## Cl₃Hg₃P [P3̄m1]
r²SCAN+rVV10 results
frequency of the lowest Γ-point optical mode: 20 cm^-1
highest zone-centre vibrational frequency including the LO shift: 397 cm^-1